Simulation summary

Q: What does DFT-PBEsol give for Na3AsSe3 (space group P2_13) (ε_biax = +2.4% in the (001) plane, all other strains zero)?
A: The strain energy is 2.594 meV per atom and the mean biaxial stress (tension positive) is 0.956 GPa.

Q: What does rigid-ion Morse (force field) give for Li2GeO3 (space group Cmc2_1) (ε_biax = -2.4% in the (001) plane, all other strains zero)?
A: The strain energy is 6.398 meV per atom and the mean biaxial stress (tension positive) is -4.333 GPa.

Task: estimate the SevenNet-0 (machine-learned potential) result for ordered W0.625Mo0.375 (space group P2) (under +2.25% shear between [001] and [010]).
Answer: strain energy 0.508 meV per atom and shearing stress 0.450 GPa

Task: estimate the MACE-MPA-0 (machine-learned potential) result for MnP-type NiSi (space group Pnma) (-2.4% biaxial strain in the (001) plane).
Answer: strain energy 12.02 meV per atom and mean biaxial stress (tension positive) -6.820 GPa

Q: What does PET-OMat-S (machine-learned potential) give for SrLaGaO4 (space group I4mm) ((110)-plane biaxial strain: +1%)?
A: The strain energy is 2.149 meV per atom and the mean biaxial stress (tension positive) is 2.454 GPa.

Task: estimate the MACE-MPA-0 (machine-learned potential) result for CdZn5S6 (space group P3m1) ((0001)-plane biaxial strain: +1.5%).
Answer: strain energy 3.709 meV per atom and mean biaxial stress (tension positive) 1.823 GPa

Q: What does r²SCAN+D3(BJ) give for HfZr2TiSe8 (space group P2/m) ((100)-plane biaxial strain: -1%)?
A: The strain energy is 2.410 meV per atom and the mean biaxial stress (tension positive) is -1.487 GPa.

Q: What does GFN1-xTB (tight binding) give for fluorite-type CoSi2 (space group Fm-3m) ((001)-plane biaxial strain: +3%)?
A: The strain energy is 12.70 meV per atom and the mean biaxial stress (tension positive) is 4.896 GPa.

Q: What does DFT-PBEsol give for Ti2NbCN2 (space group P-3m1) ((0001)-plane biaxial strain: -4.5%)?
A: The strain energy is 69.25 meV per atom and the mean biaxial stress (tension positive) is -26.10 GPa.

Task: estimate the DFT (LDA) result for 4H-SiC ((0001)-plane biaxial strain: +0.5%).
Answer: strain energy 0.969 meV per atom and mean biaxial stress (tension positive) 3.038 GPa

Task: estimate the SevenNet-0 (machine-learned potential) result for ThIr2Si2 (space group P4/nmm) (+1.5% biaxial strain in the (001) plane).
Answer: strain energy 3.925 meV per atom and mean biaxial stress (tension positive) 2.291 GPa

Q: What does SevenNet-0+D3(BJ) (machine-learned potential) give for Li6Hf2O7 (space group C2/c) (ε_[100] = -1.2%, uniaxial)?
A: The strain energy is 0.843 meV per atom and the axial stress under uniaxial loading (tensile positive) is -2.216 GPa.

Q: What does PET-OMAD-S (machine-learned potential) give for NaYAsBr (space group R3m) ((0001)-plane biaxial strain: +2%)?
A: The strain energy is 5.482 meV per atom and the mean biaxial stress (tension positive) is 1.571 GPa.

Q: What does PET-OMAD-S (machine-learned potential) give for Li9Ge4 (space group P6_3/mmc) (under +3.38% shear between [1-100] and [11-20])?
A: The strain energy is 1.095 meV per atom and the shearing stress is 0.682 GPa.

Task: estimate the GFN1-xTB (tight binding) result for ordered Hf0.25Ti0.75N (space group C2/m) (ε_biax = -3% in the (100) plane, all other strains zero).
Answer: strain energy 29.08 meV per atom and mean biaxial stress (tension positive) -18.63 GPa

Q: What does MACE-MPA-0 (machine-learned potential) give for GaAlNAs (space group P3m1) (ε_[11-20] = -1.2%, uniaxial)?
A: The strain energy is 0.707 meV per atom and the axial stress under uniaxial loading (tensile positive) is -1.152 GPa.